First-principles data

1. Li2TlPBr6 [No. 148]: GAM E_form -0.87 eV atom⁻¹
2. InAl2P2Bi [No. 156]: DFT-PBEsol E_form -0.15 eV atom⁻¹